Task: estimate the r²SCAN+rVV10 result for a Mo atom (bonded to O and 4 Cl, and to Rh of the surface) of intact adsorbed MoOCl4 on bare Rh(111) (coverage 1.01 per nm²) (remark: at best metastable, as a reacted form is lower).
Answer: bond distance R(Mo–O) 1.67 Å, length of the shortest molybdenum–chlorine bond 2.42 Å, longest Mo–Cl bond length 2.46 Å, adsorbate–substrate bond distance d(Mo–Rh) 2.68 Å and z − z(top heavy atom of the adsorbate-free surface) 2.6 Å

Q: What does r²SCAN+rVV10 give for a surface Mo atom (bonded to O and 10 Mo, and to Cl of the adsorbate; 1.1 Å below the adsorbate-free surface's top heavy atom; one of 3 alike) beside intact adsorbed WCl5 on Mo(110), with half a layer of O in threefold hollows (2×1) (coverage 0.89 per nm²) (remark: partly dissociated, with a bond stretched by over 18%; at best metastable, as a reacted form is lower)?
A: The bond distance R(Mo–O) is 2.07 Å, the smallest bond length d(Mo–Mo) is 2.61 Å, the upper end of the Mo–Mo bond-length range is 3.18 Å and the substrate–adsorbate bond distance d(Mo–Cl) is 2.57 Å.